Computed values

Q: What does r2SCAN give for Au2AgSn (#123)?
A: The volume is 19 Å³ per atom.

Q: What does PET-OMat-S (machine-learned potential) give for LiInSeTe (#160)?
A: The energy of formation is -0.7 eV per atom.

Task: estimate the rVV10 result for ZrMoS4 (#8).
Answer: volume 20 Å³ per atom

Task: estimate the r2SCAN result for LaLi5F8 (#119) (remark: without LO-TO splitting).
Answer: top optical phonon 550 cm⁻¹

Task: estimate the PBEsol result for LiCa2BiO (#123).
Answer: elastic constant C33 89.05 GPa, elastic constant C44 53.33 GPa, Poisson's ratio (Hill average) 0.184, longitudinal speed of sound in a polycrystal 4.764 km/s, transverse speed of sound in a polycrystal 2.964 km/s and elastic Debye temperature 358.4 K

Task: estimate the TPSS result for Mg3TaPd4 (#123).
Answer: density of states within about 0.2 eV of the Fermi level 0.438 states/eV per atom

Q: What does rVV10 give for MgNbVO2F8 (#8) (uniaxial strain ε = +2.4% along [100])?
A: The volume is 15 Å³ per atom.

Q: What does r2SCAN give for Hf2NbAlC4 (#47) (in the unit cell of Hf2ZrAlC4)?
A: The density of states within about 0.2 eV of the Fermi level is 0.133 states/eV per atom.

Q: What does PBEsol give for Ga7P5As2 (R3m)?
A: The volume is 21 Å³ per atom.

Q: What does PBEsol give for AuRhO2 (P63/mmc)?
A: The lowest optical phonon at the zone centre (negative if imaginary) is 46.45 cm⁻¹.

Task: estimate the r2SCAN result for NbRh2Al3 (#123) ((001)-plane biaxial strain: +2%, cell clamped out of plane).
Answer: lowest optical phonon at the zone centre (negative if imaginary) 107.9 cm⁻¹

Q: What does r2SCAN give for NiV (#221) (in the unit cell of MoV)?
A: The net moment is 1.4 μB per atom.